Within r²SCAN+U, Reuss's bound at 300 K, Ruddlesden-Popper Sr3Fe2O6 in I4/mmm is found to have a Reuss bound on the bulk modulus at T = 300 K calculated with r²SCAN+U of 114.5 GPa.
Within r²SCAN+U, Reuss's bound at 300 K, Ba1 Fe8 O24 Sr11 in C2/m is found to have a Reuss bound on the bulk modulus at T = 300 K calculated with r²SCAN+U of 112.9 GPa.
Within r²SCAN+U, Reuss's bound at 300 K, LiNbO3-type PbNiO3 is found to have a Reuss bound on the bulk modulus at T = 300 K calculated with r²SCAN+U of 142.5 GPa.